Calculated properties

| crystal | symmetry | system | functional | result | measured |
|---|---|---|---|---|---|
| orthorhombic Ti2AlSi3 | Amm2 | - | r²SCAN, from the optical spectrum | plasma energy of the free electrons 3.38 eV | - |
| cubic PbO | P2_13 | - | DFT (r2SCAN) | energy of formation -1.17 eV per atom | PbO (litharge, P4/nmm): formation enthalpy -217.3 kJ/mol, or -1.126 eV/atom (298 K) |
| tetragonal LaIr2B2C | I4/mmm | - | DFT (r2SCAN) | volume 13.1 Å³ per atom | - |
| rhombohedral CsGeCl3 | R3m | - | hybrid DFT (HSE06) | computed band gap 2.43 eV | - |
| rhombohedral SrHfP2 | R-3m | - | phonons alone in PBEsol, at 300 K | mean free path of electrons at 300 K 15.6 nm | - |
| PdAu2 | Immm | - | DFT (r2SCAN) | volume 16.6 Å³ per atom | - |
| cubic Cs2PtI6 | Fm-3m | temperature: 300, doping: 20 | r²SCAN's bands with HSE06's correction to the gap (with spin-orbit coupling) | computed band gap with spin-orbit coupling, negative for an overlap 1.06 eV | - |
| cubic RhAsS | P2_13 | temperature: 300 | Boltzmann equation in r²SCAN | mean lattice thermal conductivity in r2SCAN at 300 K 29.1 W/(m K) | - |
| cubic TiIr3B | Pm-3m | - | r²SCAN, from the optical spectrum | plasma energy of the free electrons 2.99 eV | - |
| CuBeGaTe3 | C2221 | - | hybrid DFT (HSE06) | computed band gap 1.74 eV | - |
| orthorhombic Zr2SeBr5 | Amm2 | - | rev-vdW-DF2 | net moment 0.00 μB per atom | - |
| tetragonal PdAg15H2 | I4/mmm | - | DFT (r2SCAN) | energy above competing phases 43 meV/atom; states at Fermi level 0.25 per eV per atom | - |